Q: What does r2SCAN give for the (001) surface of NbN (space group Fm-3m)?
A: The vacuum work function is 3.0 eV.
In experiments on NbN (Fm-3m), the work function is 4.72 eV (MOCVD film, few at.% C and O).

Task: estimate the HSE06 result for the zinc titanium oxide Zn10Ti19O48 (space group C2, No. 5) (remark: without LO-TO splitting).
Answer: highest phonon wavenumber at q = 0 (without LO–TO splitting) 841 cm^-1

Q: What does HSE06 give for ZnBe2S3 (space group P61)?
A: The calculated lowest direct bandgap is 4.88 eV.

Task: estimate the r2SCAN result for the iron titanium oxide FeTi3O7 (space group P-1, No. 2).
Answer: G-modulus 83 GPa and elastic modulus 220 GPa

Task: estimate the HSE06 result for AuIn2S3Cl (space group R-3m).
Answer: calculated lowest direct bandgap 1.11 eV

Q: What does r2SCAN give for the iron nickel telluride Fe9Ni8Te4 (space group P4/m, No. 83)?
A: The bulk modulus B is 92 GPa.

Q: What does r2SCAN give for Al2CdGeAs4 (space group I-42m, No. 121)?
A: The E_f is -0.4 eV/atom.

Q: What does DD-r2SCANH with spin-orbit coupling give for CuInTe2 (space group I-42d)?
A: The DD-r2SCANH minimum direct gap minus fundamental gap is 0.00 eV.